| Crystal | Symmetry | Case | Method | Remark | Result | experiment |
|---|---|---|---|---|---|---|
| NiFe3Si4 | R3, #146 | at 7.5 GPa | GAM | - | DOS within ~0.2 eV of EF 0.524 states/eV per atom; spin polarization near the Fermi level -68.62 %; max. atomic spin moment ms 0.787 μ_B | - |
| In4NiPd | P4/mmm, #123 | - | DFT (PBEsol) | - | DOS within ~0.2 eV of EF 0.444 states/eV per atom | - |
| Zr2Mn2CSi2 | I4/mmm, #139 | - | DFT (PBEsol) | - | DOS within ~0.2 eV of EF 0.622 states/eV per atom; spin polarization near the Fermi level -16.77 %; polycrystalline shear modulus in the Voigt-Reuss-Hill approximation 118.9 GPa; aggregate Young's modulus Y (VRH) 295.8 GPa; C11 389.1 GPa; C12 137.6 GPa | - |
| YBa2SrTe4 | P2/m, #10 | on the lattice of SrCa2YTe4 | r²SCAN+SOC | - | DOS within ~0.2 eV of EF 0.256 states/eV per atom | - |
| PtAuAg2 | R-3m | -2.4% uniaxial strain along [0001] | DFT (PBEsol) | - | DOS within ~0.2 eV of EF 0.343 states/eV per atom; mean Fermi velocity ⟨vF⟩ 9.434 10⁵ m/s; stress along the uniaxial loading direction (positive for tension) -4.339 GPa | - |
| TaLaP2 | R-3m, #166 | - | DFT-LDA | - | DOS within ~0.2 eV of EF 0.361 states/eV per atom; mean Fermi velocity ⟨vF⟩ 4.496 10⁵ m/s | - |
| YLuAu6 | Pmm2 | +1.5% uniaxial strain along [001] | DFT (r2SCAN) | - | DOS within ~0.2 eV of EF 0.309 states/eV per atom; E_strained − E_unstrained 1.507 meV per atom; stress along the uniaxial loading direction (positive for tension) 1.557 GPa | - |
| Bi4PbSnBe2 | I-4, #82 | on the lattice of Be2SnPbSb4 | hybrid DFT (HSE06) | - | DOS within ~0.2 eV of EF 0.054 states/eV per atom | - |
| platinum | R-3m, #166 | -1% biaxial strain in the (0001) plane | DFT (r2SCAN) | - | DOS within ~0.2 eV of EF 1.547 states/eV per atom; mean Fermi velocity ⟨vF⟩ 4.210 10⁵ m/s; E_strained − E_unstrained 3.807 meV per atom; mean in-plane normal stress in the tension-positive convention -4.571 GPa | - |
| W4CrSc | Cm, #8 | at 3 GPa | r²SCAN+rVV10 | - | DOS within ~0.2 eV of EF 0.667 states/eV per atom | - |
| PbSe | Pm-3m | at 4 GPa | DFT-LDA | doubtful | DOS within ~0.2 eV of EF 0.529 states/eV per atom | - |
| Ca5PdAu4 | P4/mmm | - | DFT (PBEsol) | doubtful: the k-mesh, or the interpolation on it, may be too coarse | DOS within ~0.2 eV of EF 0.533 states/eV per atom | - |
| Al2Pd5U | I4/mmm, #139 | - | hybrid DFT (HSE06) | - | DOS within ~0.2 eV of EF 0.206 states/eV per atom; spin polarization near the Fermi level 0.22 %; max. atomic spin moment ms 1.921 μ_B | - |
| ZnCu3Ni4 | I4/mmm, #139 | -2.4% biaxial strain in the (100) plane, other dimensions held | DFT (PBEsol) | doubtful: the average over energy may be far from the value at the Fermi level itself, and can even change the other way | DOS within ~0.2 eV of EF 1.088 states/eV per atom | - |
| RhCo6Pd | P-6m2 | - | DFT-LDA | - | DOS within ~0.2 eV of EF 0.807 states/eV per atom; spin polarization near the Fermi level -35.26 %; max. atomic spin moment ms 1.743 μ_B | - |
| Fe5Pt | C2/m, #12 | spins ferromagnetic | DFT (PBEsol) | - | DOS within ~0.2 eV of EF 0.791 states/eV per atom; spin polarization near the Fermi level -34.09 %; max. atomic spin moment ms 2.657 μ_B | - |
| W5Ta4Hf | P4/mmm, #123 | +1.2% shear strain between [100] and [001] | DFT (r2SCAN) | - | DOS within ~0.2 eV of EF 0.885 states/eV per atom; E_strained − E_unstrained 0.541 meV per atom; shear component of the stress tensor 0.834 GPa | - |
| full-Heusler SnCo2Mn | - | +1.5% biaxial strain in the (111) plane, other dimensions held | DFT (r2SCAN) | - | DOS within ~0.2 eV of EF 0.521 states/eV per atom; mean Fermi velocity ⟨vF⟩ 4.307 10⁵ m/s; spin polarization near the Fermi level -1.79 %; max. atomic spin moment ms 3.522 μ_B; E_strained − E_unstrained 7.424 meV per atom; mean in-plane normal stress in the tension-positive convention 5.761 GPa | unstrained SnCo2Mn (L2_1, Fm-3m): ordered moment 3.6 μB (for Mn) |
| ordered Hf3Sn0.5Si0.5 | Pm-3, #200 | - | DFT-LDA | - | DOS within ~0.2 eV of EF 1.153 states/eV per atom | - |
| Cu3Ni4 | I4/mmm, #139 | +0.75% biaxial strain in the (001) plane | DFT (r2SCAN) | - | DOS within ~0.2 eV of EF 0.922 states/eV per atom; spin polarization near the Fermi level -62.81 %; max. atomic spin moment ms 0.663 μ_B; E_strained − E_unstrained 0.649 meV per atom; mean in-plane normal stress in the tension-positive convention 1.277 GPa | - |
| Pd6Si | P4/mmm, #123 | - | DFT (r2SCAN) | - | DOS within ~0.2 eV of EF 0.487 states/eV per atom | - |
| TiSiGe | Fdd2, #43 | - | DFT-LDA | - | DOS within ~0.2 eV of EF 0.355 states/eV per atom | - |
| Ta3Co2Mo4 | P-3m1 | on the lattice of Ta3W2Mo4 | optPBE-vdW | - | DOS within ~0.2 eV of EF 1.037 states/eV per atom; spin polarization near the Fermi level 17.02 %; max. atomic spin moment ms 1.404 μ_B | - |
| CdNi6Ta | P4/mmm, #123 | - | DFT (r2SCAN) | - | DOS within ~0.2 eV of EF 0.836 states/eV per atom | - |